Ru4GeAs3 (space group R3) | r2SCAN meta-GGA | magnetic moment: 0.1 μB/atom
Au4(Se2)2(S2O6)Se2 (space group P-1) | r2SCAN+rVV10 | magnetic moment: 0.0 μB/atom
gallium titanium oxide GaTiO3 (space group P-31m) | r2SCAN+U | magnetic moment: 0.0 μB/atom
intermetallic Zn3Bi (space group Cmcm) | r2SCAN+rVV10 | magnetic moment: 0.0 μB/atom